Computed values

Within r2SCAN+rVV10, the neutral Hf vacancy in rhombohedral Fe₉Hf₂Sc in R3̄m (36 atoms/cell) is found to have a density of electronic states g(E) within roughly 0.4 eV on either side of the Fermi level of 0.644 states/eV per atom, a spin polarisation near the Fermi level of -42.15 %, a total spin moment m_s of the cell of 57.37 μB and a largest on-site spin moment of 2.690 μB. Within rMS-RPBEl, Bi substituting for Sb in Hf6GaSb2 in P-62m (1 in 6) is found to have a density of electronic states g(E) within roughly 0.4 eV on either side of the Fermi level of 0.395 states/eV per atom. tetragonal Pt₂CoZr in P4/mmm was studied in PBEsol, where its density of electronic states g(E) within roughly 0.4 eV on either side of the Fermi level equals 0.607 states/eV per atom, its spin polarisation near the Fermi level equals -53.25 % and its largest on-site spin moment equals 0.850 μB. Within revTPSS, tetragonal La₈Ge₅Te in I4̄ is found to have a density of electronic states g(E) within roughly 0.4 eV on either side of the Fermi level of 0.718 states/eV per atom. Within HSE06, a neutral Ru vacancy (6-fold site) in La8Ru3Pt2 in P-1 (26-atom cell) is found to have a density of electronic states g(E) within roughly 0.4 eV on either side of the Fermi level of 0.618 states/eV per atom. Within r2SCAN, a neutral Co antisite on the Ga site in full-Heusler GaCo₂Hf (32 atoms/cell) is found to have a density of electronic states g(E) within roughly 0.4 eV on either side of the Fermi level of 0.417 states/eV per atom, a spin polarisation near the Fermi level of 38.08 %, a total spin moment m_s of the cell of 14 μB and a largest on-site spin moment of 2.243 μB. The neutral Al vacancy (site 3 of 3) in rhombohedral Al₉Mg₅ in R3̄m (56 atoms/cell) was studied in r2SCAN, where its density of electronic states g(E) within roughly 0.4 eV on either side of the Fermi level equals 0.388 states/eV per atom. An In-on-Mo substitution (site 3 of 3) in trigonal CrMo₇N₈ in P3m1 (1 out of 14) was studied in HSE06, where its density of electronic states g(E) within roughly 0.4 eV on either side of the Fermi level equals 0.190 states/eV per atom, its spin polarisation near the Fermi level equals -27.91 %, its total spin moment m_s of the cell equals 3.668 μB and its largest on-site spin moment equals 2.438 μB. Within r2SCAN+rVV10, an O-on-F substitution in cubic CuFr₂F₆ in Fm3̄m (1 out of 24) (remark: doubtful: the cell isn't fully relaxed) is found to have a density of electronic states g(E) within roughly 0.4 eV on either side of the Fermi level of 0.290 states/eV per atom, a spin polarisation near the Fermi level of 97.04 %, a total spin moment m_s of the cell of 3 μB and a largest on-site spin moment of 1.075 μB. Within LDA, cubic W in Pm3̄n is found to have a density of electronic states g(E) within roughly 0.4 eV on either side of the Fermi level of 0.408 states/eV per atom. Within r2SCAN+SOC, a neutral H interstitial in Zr5Pb3 in P63/mcm (32-atom cell) is found to have a density of electronic states g(E) within roughly 0.4 eV on either side of the Fermi level of 0.693 states/eV per atom. tetragonal PdFeP in P4/nmm was studied in PBEsol, where its density of electronic states g(E) within roughly 0.4 eV on either side of the Fermi level equals 0.955 states/eV per atom. Within r2SCAN+D3(BJ)+SOC, MgCu2SbS4 in I-42m is found to have a density of electronic states g(E) within roughly 0.4 eV on either side of the Fermi level of 0.311 states/eV per atom. The neutral Ge vacancy in orthorhombic Rh₅Sr₂Ge₄ in Fmmm (33 atoms/cell) was studied in r2SCAN, where its density of electronic states g(E) within roughly 0.4 eV on either side of the Fermi level equals 0.364 states/eV per atom. The neutral Hf vacancy (next to 3 Ge and 10 Hf) in triclinic Hf₃Ge in P1 (32 atoms/cell) was studied in PBEsol, where its density of electronic states g(E) within roughly 0.4 eV on either side of the Fermi level equals 0.900 states/eV per atom. A N-on-C substitution (next to 2 Ge and 2 Si) in monoclinic ordered Ge₁.₅Si₃.₅C in Cm (1 out of 6) was studied in GFN1-xTB (tight binding) (remark: doubtful: this method may have relaxed the cell to another structure than the given one), where its density of electronic states g(E) within roughly 0.4 eV on either side of the Fermi level equals 0.203 states/eV per atom. A neutral Ta vacancy in TiTaFeCo in F-43m (32-atom cell) was studied in optB88-vdW, where its density of electronic states g(E) within roughly 0.4 eV on either side of the Fermi level equals 0.892 states/eV per atom, its spin polarisation near the Fermi level equals 27.64 % and its largest on-site spin moment equals 1.007 μB. Within r2SCAN+rVV10+SOC, a Ti-on-Hf substitution in tetragonal HfCo₂Si₂ in I4/mmm (1 out of 5) is found to have a density of electronic states g(E) within roughly 0.4 eV on either side of the Fermi level of 0.487 states/eV per atom. monoclinic Ni₄PtFe in P2/m was studied in HSE06, where its density of electronic states g(E) within roughly 0.4 eV on either side of the Fermi level equals 0.322 states/eV per atom, its spin polarisation near the Fermi level equals -40.28 % and its largest on-site spin moment equals 3.581 μB. Within r2SCAN, Ti3Ru3Ir2PtSn3 in Imm2 is found to have a density of electronic states g(E) within roughly 0.4 eV on either side of the Fermi level of 0.323 states/eV per atom, a G_VRH of 96.20 GPa, a polycrystalline Young's modulus (Hill) of 251.9 GPa, an alloy formation enthalpy from the I4̄m2 parent compounds TiRuIrSn and TiRuPtSn of -1.249 meV per atom, an isotropic Poisson ratio (VRH) of 0.309 and a polycrystalline longitudinal sound velocity of 5.346 km/s. Within HISS, a Ge-on-In substitution in tetragonal InRh₃ in I4/mmm (1 out of 8) is found to have a density of electronic states g(E) within roughly 0.4 eV on either side of the Fermi level of 0.451 states/eV per atom. Within HSE06, a B-on-N substitution (next to 1 Mo and 5 W) in tetragonal MoW₂ZrN₂ in P4mm (doped with 25% boron) is found to have a density of electronic states g(E) within roughly 0.4 eV on either side of the Fermi level of 0.417 states/eV per atom. Within BEEF-vdW, the neutral Pt vacancy (site 4 of 5) in tetragonal PdPt₁₄W in P4/mmm (32 atoms/cell) is found to have a density of electronic states g(E) within roughly 0.4 eV on either side of the Fermi level of 1.237 states/eV per atom. A N-on-S substitution (site 4 of 8) in triclinic SnWTa₂S₈ in P1 (1 out of 16) was studied in rVV10, where its density of electronic states g(E) within roughly 0.4 eV on either side of the Fermi level equals 0.332 states/eV per atom.